Formula	Case	Theory	Remark	Result
Ca-Zr co-doped wurtzite GaN with 16.7% Ca and 16.7% Zr on the cation sites	zero external stress, random alloy modelled by one Ga32Ca8Zr8N48 SQS	hybrid DFT (HSE06)	not checked against measurements	electromechanical coupling coefficient k_t² 6.0 %
monoclinic HfO2	interstitial Li (Li_i), charge 0, spin 1/2, about C1 symmetry, nucleus: Hf with 7 O at 2.05 to 2.26 Å and 1 Li at 2.43 Å, with the most spin	hybrid DFT (HSE06)	this charge is never the stable one	N↑ − N↓ in the atom's Voronoi cell 0.294 electrons; spin-up minus spin-down s occupation in the atom's PAW sphere 0.002 electrons; p-projected spin magnetization within the atom's PAW sphere 0.004 electrons; d-projected spin magnetization within the atom's PAW sphere 0.256 electrons
monoclinic Ga2O3	As substituting for O (AsO), q = 0, S = 1/2, 3-fold coordinated O site with a mean Ga–O distance of 1.91 Å, approximate Cs symmetry	r2SCAN on HSE06 geometries	this charge is never the stable one	total spin population on the As atoms 0.59 electrons; total spin population on the Ga atoms 0.10 electrons; total spin population on the O atoms 0.32 electrons
wurtzite Al0.67Sc0.33N with Y on 16.7% of the cation sites	(0001) film at +2% biaxial strain, one quasi-random Al24Sc16Y8N48 cell	DFT (PBEsol)	the same calculation in r2SCAN+rVV10 missed its lab check	electronic dielectric constant in the basal plane 5.99; ε∞,∥ 6.41
SiCl/Mo(321)	-	rev-vdW-DF2	this method missed its lab check; some starts fell apart, so it may be short-lived	formation energy relative to SiH4(g), HCl(g) and H2(g) -2.83 eV
detachment of the hexafluoroacetylacetonato ligand from Rh(hfac)(CO)2 to form Rh(CO)2 on Rh(211) (reactant and both products adsorbed)	hfac: hexafluoroacetylacetonate	r2SCAN+rVV10//rev-vdW-DF2	this method puts whole depositions too far uphill; the slab's lower magnetic state isn't used	reaction energy at infinite separation of the adsorbed species -0.60 eV
N dangling bond bonded to two Si and one Ga, close to the interface of Si3N4 on polar GaN faces	1.3 Å into the amorphous Si3N4 from interface 1, the Ga face, (0001), of GaN against Si3N4, total charge 0, reaction: N• + H2 → N-H + H	LC-ωPBE	one path at one site in one model; the start was held apart, and is no minimum; the H2 is bound to the site; the released atom ends up bonded, not free; a doubtful saddle; no saddle lies above both ends; not checked against measurements	ΔE‡ (forward) 0.00 eV
Al-substituted anatase TiO2 with 2 Al on the Ti sublattice and 1 vacancy on the O sublattice per 8 f.u.	most stable candidate in the search, -2% biaxially strained (001) layer with P1 symmetry	DFT-LDA	not checked against measurements; the anatase cell is partly reconstructed; functionals give different forms of the anatase cell	strain-induced energy change ΔE from the zero-stress state -20.3 meV per formula unit; mean biaxial stress (negative if compressive) -0.7 GPa